Computed values

Sn-doped 4H-SiC (P6₃mc, 0.781% of C sites substituted, 3.8×10²⁰ cm⁻³) (charge-neutral periodic doping, hexagonal site bonded to 4 silicon atoms, cell fixed to the undoped r2SCAN lattice, dopant site symmetry 3m, no spin-orbit interaction) was studied in LAK on r2SCAN geometries (remark: not checked against measurements; another form is close in energy, and other methods may prefer it), where its shift on doping of the lowest level into which the valence band edge splits equals -0.056 eV, its spectral weight of the lowest level into which the valence band edge splits equals 86 %, its shift on doping of the second-lowest level into which the valence band edge splits equals 1.022 eV and its spectral weight of the second-lowest level into which the valence band edge splits equals 8 %.
the reaction NH3* + F* → NH2* + HF* on Ni/Si-terminated NiSi(111) was studied in rev-vdW-DF2 (remark: this method missed its lab check; the top lies below the separated reactants or products), where its activation barrier from the separately adsorbed reactants equals 1.45 eV.
The reaction Zn* + 2 F* + HCOOH(g) → Zn vacancy + ZnF(HCOO)(g) + HF(g) at a top Zn atom (originally bonded to 4 F and 1 O) on fluorinated wurtzite ZnO (10-10) surface with an F coverage of 11.9 nm⁻² (lateral cell area of 1.34 nm²) was studied in ωB97M-V//r2SCAN+rVV10 (remark: r2SCAN+rVV10 missed its lab check on which materials etch; the surface is metastable, as it has a lower form), where its overall reaction energy per atom removed equals 2.50 eV.
The reaction C3H9OSi* + H* → C3H10OSi at a full inhibitor layer of (dimethylamino)trimethylsilane (bound by SiMe3(NMe2) + H* → SiC3H9* + C2H7N; 3.9 per nm²) on amorphous Ta2O5 with 4.7 OH per nm² (1.27 nm² cell) was studied in transition-state theory on HSE06-D3(BJ)//r2SCAN+rVV10 (remark: r2SCAN+rVV10 missed its lab check on layers' densities and losses; one patch of a glass that a learned potential made; the loss may only thin the layer; the slab has a lower form), where its log10 of the net rate per site in s⁻¹, ignoring competing reactions (150 °C) equals -1.2, its log10 of the net rate per site in s⁻¹, ignoring competing reactions (250 °C) equals 1.5, its log10 of the net rate per site in s⁻¹, ignoring competing reactions (350 °C) equals 3.3 and its log10 of the net rate per site in s⁻¹, ignoring competing reactions (450 °C) equals 4.6.
Within r2SCAN-D4//ωB97X-D3(BJ), the gas-phase dissociation SnCl3(NH2) → SnCl3 + NH2 (remark: not checked against measurements) is found to have a bond dissociation energy at 0 K of 2.77 eV.
Within optB88-vdW//rev-vdW-DF2, the reaction Ni(EtCp)* → Ni(cyclo[C(CHCH3)CHCHCHCH])* + H* on Ni-terminated δ-Ni2Si(100) (axes b < a < c) (remark: this method puts whole depositions too far uphill) is found to have a reaction energy (each species adsorbed separately) of -0.26 eV.
Within HSE06-D3(BJ) on r2SCAN+rVV10 geometries, a 3-layer stack of MoSi2N4 in AbBcBbA BcCaCcB AbBcBbA stacking (stacking sequence read from the bottom up, capital letters denote anions) (remark: not checked against measurements) is found to have an electrostatic potential step (vacuum above minus below) of 0.0 mV and an out-of-plane 2D polarization (positive upward) of 0.000 pC/m.
the gas-phase dissociative ionization e⁻ + Mo(NtBu)2(OH)2 → Mo(NtBu)2(OH) + OH⁺ + 2 e⁻ was studied in ωB97M-V//ωB97X-D3(BJ) (remark: not checked against measurements), where its thermochemical threshold energy at 0 K equals 17.27 eV.
AlN (wurtzite), Zn content 16.7% and Zr content 16.7% of cation sites (cell and ions relaxed to zero stress, single Al32Zn8Zr8N48 SQS cell) was studied in r2SCAN (remark: the same calculation in r2SCAN+rVV10 missed its lab check), where its electromechanical coupling kt² equals 11.0 %.
A Zn atom (bonded to 4 O at 1.91 to 2.32 Å) in InGaZnO4 (amorphous, low density, 4.75 g/cm³) (melt-quench model no. 3, without defects) was studied in r2SCAN (remark: such values missed their lab check; a learned potential made the glass), where its quadrupole coupling C_Q of ⁶⁷Zn equals 34.8 MHz and its field-gradient asymmetry η equals 0.51.
the reaction Rh(acac)* → Rh(CH3C(O)CC(CH3)O)* + H* on Al/Rh-terminated RhAl(110) (acac: acetylacetonate) was studied in harmonic transition-state theory on rev-vdW-DF2 (remark: this method missed its lab check on barriers), where its log10 of the forward rate constant in s⁻¹ (200 °C) equals 7.3, its log10 of the forward rate constant in s⁻¹ (300 °C) equals 8.3, its log10 of the forward rate constant in s⁻¹ (400 °C) equals 9.0 and its log10 of the backward rate constant in s⁻¹ (300 °C, per site at unit coverages) equals 7.4.
Within rev-vdW-DF2, Pt in place of one Co atom in the top plane of the ferromagnetic Co(0001) surface (remark: this method missed its lab check on pure metals) is found to have a substitution energy (Pt taken from solid Pt, Co returned to ferromagnetic solid Co) of -0.65 eV and a segregation energy (from the like site 4.0 Å deep, negative if this site is favored) of -0.57 eV.
The (112) antiphase boundary in In1 Sb1 (F-43m, No. 216) (translation state displaced in-plane from the ideal structure, arithmetic mean of two crystallographically distinct boundaries) was studied in r2SCAN, where its expansion normal to the fault equals 0.055 Å.
Within detailed balance with unit sticking on rev-vdW-DF2, IrCp(CO)2 adsorbed on Ir(111) (remark: this method missed its lab check on binding energies) is found to have a log10 of the desorption rate constant in s⁻¹ (200 °C) of -18.5, a log10 of the desorption rate constant in s⁻¹ (300 °C) of -11.9 and a log10 of the desorption rate constant in s⁻¹ (400 °C) of -7.3.
*CCH2CH2C → *CCH2CHC + *H over Ru(0001) was studied in harmonic transition-state theory on RPBE//rev-vdW-DF2, where its log10 of the forward rate constant in s⁻¹ (200 °C) equals 6.9, its log10 of the forward rate constant in s⁻¹ (300 °C) equals 8.0, its log10 of the forward rate constant in s⁻¹ (400 °C) equals 8.7 and its log10 of the backward rate constant in s⁻¹ (300 °C, per site at unit coverages) equals 7.0.
The band of the O-H stretch of hydrogen-bonded OH bonded to Si (the higher in wavenumber of 2 such; one mode per cell) at the reacting site after the step O-H* + Hf(OMe)4 → O-Hf(OMe)3* + MeOH on low-cristobalite SiO2(101) (single-silanol coverage: 4.9 nm⁻²) (lateral cell size 1.6 nm²) was studied in r2SCAN+rVV10 (remark: the product may have lower forms), where its mean length of the stretching bonds equals 0.982 Å, its Cartesian force constant between the bond's two atoms (along the bond) equals 40.2 eV/Å² and its hydrogen-bond length from H to O equals 1.80 Å.